Simulation summary

Calculations on ordered Ba0.5Sr0.5Ag in Fm-3m with r2SCAN yield a shear modulus of 13.3 GPa, a Young's modulus of 34.4 GPa, a Poisson ratio of 0.30, a density of 5.73 g/cm³, a hydrostatic bulk modulus of 28.1 GPa and a universal anisotropy index of 0.00.